Computed values

At the r2SCAN meta-GGA level, a (107)-oriented Ce₃Rh₄Si₄ surface (Immm, orthorhombic) (Rh-terminated, with Rh and Si beneath) shows a work function Φ of 3.67 eV. According to r2SCAN with HSE06 band edges, the F_{O} defect in ilmenite-type ZnTiO₃ (remark: further charges may be stable) has an E_ZPL (hole capture, initial charge 0) of 3.88 eV, a Franck-Condon shift dFC for capture of a hole by a center of charge 0 of 0.84 eV, a mean phonon energy Eph for capture of a hole by the 0 charge state of 68 meV, a Huang–Rhys factor (lower bound) for hole capture in the 0 charge state of 12.4, a classical barrier for nonradiative hole capture in charge state 0 of 2.74 eV and an Eem (radiative h⁺ capture, initial charge 0) of 3.04 eV.